{"formula": "quartz (SiO2)", "sg": "P3221, trigonal", "case": "complex of carbon substituting for silicon and a missing silicon atom, charge -3, spin 1/2, about C1 symmetry, nucleus: Si with 4 O at 1.60 to 1.64 Å, 1.6 Å from the atom with the most spin", "xc": "PBEsol on HSE06 geometries", "remark": "HSE06, which gave the structure, may spread the hole too far", "N↑ − N↓ in the atom's Voronoi cell [electrons]": 0.009}